Simulation summary

uncovered (111) face of nickel, C atom (in CO; bonded to O, and to 3 Ni of the surface) of the adsorbed product of the step CoCp(CO)2 → Co(C5H5)(CO)* + CO*, adsorbed at a surface density of 1.20 × 10¹⁴ per cm² by r²SCAN ΔSCF on r²SCAN+rVV10 geometries (remark: not checked against measurements; the product may have lower forms) => core-level C 1s binding-energy shift (relative to C bonded to O and Co in gaseous CoCp(CO)2, after adding the adsorbate-free surface's work function) -2.62 eV, initial-state part of the C 1s shift (relative to C bonded to O and Co in gaseous CoCp(CO)2, after adding the adsorbate-free surface's work function) 0.45 eV, final-state (screening) part of the C 1s shift (relative to C bonded to O and Co in gaseous CoCp(CO)2, after adding the adsorbate-free surface's work function) -3.07 eV
inward diffusion of F at the Ni/Si-terminated NiSi(111) surface, axes b < a < c, the most weakly bound atom of an adsorbed layer of 5.2 F atoms/nm² (4 per cell), with the others left on the surface, from its most stable site up to 2.15 Å deep to that 2.15 to 4.3 Å deep by RPBE on rescaled rev-vdW-DF2 geometries (remark: not checked against measurements; metastable, as a structure with another adatom moved lies lower) => overall barrier (without zero-point energy) 0.45 eV
4H-SiC (P63mc), Be_Si–F_i pair, 4H polytype, charge 0, Cs symmetry, atom: the defect's Be, with 1 F and 2 C as neighbours by DFT-r2SCAN => on-site force constant (stiffest axis, with all other atoms held) 21.6 eV/Å², on-site force constant (middle axis, with all other atoms held) 19.6 eV/Å², on-site force constant (softest axis, with all other atoms held) 4.57 eV/Å²
amorphous Ga-Zn oxide (Ga:Zn = 1:5), O atom (neighbours Zn at 1.84 Å (which has 4 O), Zn at 1.88 Å (4 O), Zn at 1.89 Å (4 O); 3.08 Å from the defect) at an O vacancy holding two H (charge 0; as two H on metals; the missing O was bonded to 4 Zn; nearest metals Zn at 2.0 Å, Zn at 2.1 Å, Zn at 2.4 Å, Zn at 2.8 Å and Zn at 2.9 Å) by HSE06 on r²SCAN geometries (remark: such values missed their lab check; a learned potential made the glass; includes a lasting rearrangement of the glass) => quadrupole coupling C_Q of ¹⁷O 5.15 MHz, field-gradient asymmetry η 0.33
monoclinic HfO2(001) on amorphous SiO2, O vacancy (charge +2; 0.7 Å into the monoclinic HfO2 from the interface; nearest its centre are O at 2.1 Å, Hf at 2.1 Å and Hf at 2.2 Å) in a stack by PBEsol on HSE06 geometries (remark: atoms' shifts narrowly missed their lab check; one small model of the interface) => initial-state O 1s binding-energy shift caused by the defect (one atom 2.1 Å from the defect's centre) 1.35 eV, initial-state Hf 4f binding-energy shift caused by the defect (one atom 2.1 Å from the defect's centre) 1.14 eV, initial-state Hf 4f binding-energy shift caused by the defect (one atom 2.2 Å from the defect's centre) 1.21 eV, initial-state O 1s binding-energy shift caused by the defect (one atom 2.3 Å from the defect's centre) 0.97 eV, initial-state O 1s binding-energy shift caused by the defect (one atom 2.5 Å from the defect's centre) 0.82 eV, initial-state O 1s binding-energy shift caused by the defect (one atom 2.6 Å from the defect's centre, the 3rd highest in value of 3 sorts there) 0.72 eV
single adsorbed aluminum atom on (110)-oriented copper strained 1.5% in biaxial tension by transition-state theory on r²SCAN+rVV10 (remark: not checked against measurements) => rate per path of hopping in the second easiest direction (25 °C) 4.4e-07 s⁻¹, rate per path of hopping in the second easiest direction (100 °C) 0.0031 s⁻¹, rate per path of hopping in the second easiest direction (250 °C) 73 s⁻¹, rate per path of hopping in the second easiest direction (400 °C) 20000 s⁻¹
am-SiO2 with 4.1 F per nm² of surface, ligand transfer F* + AlCl3 → Cl* + AlFCl2, which hands Cl to a top Si atom (originally bonded to 3 O and 1 F), in-plane supercell area: 1.45 nm2 by r²SCAN+rVV10 (remark: not checked against measurements; one patch of a glass that a learned potential made; the surface is metastable, as it has a lower form) => adsorption energy before reaction (negative if bound) -0.89 eV, reaction energy (from the separated reactants to the separated products) 0.34 eV, reaction energy (from the separated reactants to the adsorbed products, before desorption) -0.64 eV, desorption energy of the gaseous product 0.99 eV
Ga-Zn-O in the amorphous phase (Ga:Zn at. ratio 2:1), Ga atom (bonded to 4 O; 3.07 Å from the defect) at interstitial H (charge -1; as a hydroxyl; nearest metals Ga at 2.5 Å, Ga at 2.7 Å, Ga at 3.1 Å, Ga at 3.3 Å and Ga at 3.3 Å) by DFT-r2SCAN (remark: not checked against measurements; a learned potential made the glass; metals trap two of the electrons; includes a lasting rearrangement of the glass; without the cell's charged background, about 0.2 eV higher per unit of positive charge; with the core hole its sign may differ) => initial-state Ga 1s binding-energy shift (relative to its element's mean in the defect-free film) -0.43 eV, initial-state Ga 1s binding-energy shift (relative to the same atom without the defect) 0.07 eV
shorted capacitor of monoclinic (P21/c) ZrO2 (001) between RuAl(110) electrodes, 8 cation planes thick, clamped to the polar phase's lattice, twofold axis a along the polar phase's long axis, CsCl-type RuAl strained to fit the film, abrupt single-domain model by RPBE on r²SCAN+rVV10 geometries (remark: the same calculation in HSE06 missed its lab check) => electron barrier (mean of both interfaces) 0.97 eV, hole barrier (mean of both interfaces) 2.79 eV
Ge (Fd-3m), N on Ge's site at the coherent twin boundary on (111), charge 0, with its carrier, as in a heavily doped crystal by r²SCAN (VASP) (remark: not checked against measurements) => segregation energy (on the site nearest the fault plane, negative if bound) -0.011 eV, segregation energy (on the lowest site near the fault, negative if bound) -0.053 eV
In-Ga-O in the amorphous phase (In:Ga at. ratio 2:1), Ga atom (bonded to 6 O; 2.79 Å from the defect) at interstitial H (charge +1; as a hydroxyl; nearest metals In at 2.5 Å, In at 2.6 Å, In at 2.8 Å, Ga at 2.8 Å and In at 3.1 Å) by LAK on r²SCAN geometries (remark: such values missed their lab check; a learned potential made the glass) => quadrupole coupling C_Q of ⁷¹Ga 8.5 MHz
monoclinic (P21/c) ZrO2 with La on 6.25% and Sc on 6.25% of cation sites and compensating vacancies on 3.12% of O sites, fully relaxed, single Zr28La2Sc2O62 SQS by DFT-PBEsol (remark: not checked against measurements; a more distorted form of the stress-free polar phase is lower) => energy relative to the polar Pca21 phase -32.2 meV per formula unit